DFT results

freestanding (001)-oriented tetragonal HfO₂ (P42/nmc) thin film with a thickness of 6 cation layers, indexed on a 3.6 × 3.6 × 5.2 Å cell, with 2 × (O replaced by NH) on each face per 25 Å² cell by one-shot HSE06 on r²SCAN+rVV10 orbitals and geometries (remark: not checked against measurements; it may have no barrier to the lower form; sensitive to the arrangement of H; only metastable) => IP − IP_bare (each from the bulk valence band edge and averaged over both faces) -1.86 eV
Zr-doped wurtzite Zn₀.₆₇Mg₀.₃₃O with Zr on 4.17% of cation sites and charge-compensating vacancies on 4.17% of cation sites, stress-free, one quasi-random Zn28Mg16Zr2O48 cell by r²SCAN+rVV10 (remark: not checked against measurements) => lattice constant a 3.292 Å, c 4.992 Å
polar orthorhombic HfO₂ (space group 29) with cation-site Ca at 3.12% and compensating O vacancies on 1.56% of the O sublattice, clamped to the polar phase's (001) plane at -3% biaxial strain, in its own lowest orientation, one quasi-random Hf31CaO63 cell by r²SCAN+rVV10 => CN_eff(Ca) 5.9, d_mean(Ca), bond length 2.284 Å, CN_eff(Hf) 6.7, d_mean(Hf), bond length 2.119 Å, CN_eff(O) 3.4, d_mean(O), bond length 2.120 Å
bixbyite indium(III) oxide [Ia3̄, no. 206], Bi on the In site, on the In site with 6 O neighbours at a mean 2.19 Å, net spin 0 μB at charge +2 and 1 μB at charge +1, in a metastable form at charge +2 by HISS (remark: such values missed their lab check) => E_opt (vertical), electron photoionization to the conduction band from charge +1 2.46 eV
titanium substituted for aluminum at the coincidence interface of Al₃Sc(111) and oxygen-terminated alpha-quartz SiO₂(0001), one solute atom per 0.87 nm², matched at 3:4 surface cells, rotated by 30°, SiO2 strained by 1.7% and 1.7% by r2SCAN (remark: this method missed its lab check; an idealized interface, with no sites tried inside the SiO2; the partner has distorted; a lower structure may exist; the conductor would break within itself first; the fracture surfaces are metastable; the bare oxygen-rich face may have a lower form) => change in Griffith work of interfacial separation per solute atom (Rice-Wang, negative if embrittling), solute on the Al₃Sc fracture surface 0.44 eV, solute-induced change in the work of separation per unit area, with the solute left on the Al₃Sc fracture surface 0.08 J/m^2
bare Si(001)-2×1, band of the scissor of GeH2 bonded to Ge (mixed with the scissor of GeH2 bonded to Ge and Si; one mode per cell) at the reacting site after the step Ge2H6(g) → Ge2H5* + H* (at neighbouring atoms of two dimers in one row (bare Si and bare Si)), 2.4 nm² cell by rev-vdW-DF2 (remark: the product may have lower forms) => ν̃_harm 801 1/cm
gaseous FeOCl2, name: dichlorooxoiron by ωB97M-V//ωB97X-D3(BJ) (remark: not checked against measurements; unsure, as CCSD(T) disagrees) => adiabatic ionization potential with rearrangement of the cation 9.94 eV
InGaZnO4 [P2/m], Ga on In's site, Ga and Zn ordered in rows, charge 0, on the In site with 6 O at 2.17 to 2.23 Å by r2SCAN (remark: such values missed their lab check, which had only other elements) => initial-state Ga 2p core-level binding energy shift relative to the pristine crystal for an atom 0.0 Å from the defect center 0.04 eV, initial-state contribution to the In 3d XPS binding-energy shift from the pristine crystal, averaged over 2 atoms 3.2 Å from the defect centre 0.07 eV, initial-state contribution to the In 3d XPS binding-energy shift from the pristine crystal, averaged over 4 atoms 3.3 Å from the defect centre 0.05 eV, initial-state contribution to the Zn 2p XPS binding-energy shift from the pristine crystal, averaged over 2 atoms 3.5 Å from the defect centre 0.04 eV